SnSi4 (tin silicide) (space group C2/m, monoclinic), Sb-for-Sn substitution, 1/6 substitution / r2SCAN / lattice constant a 13.24 Å / lattice constant b 4.005 Å / lattice constant c 9.759 Å / mean distance from the doped site to its 4 nearest neighbours 2.609 Å / change in volume per atom -0.284 %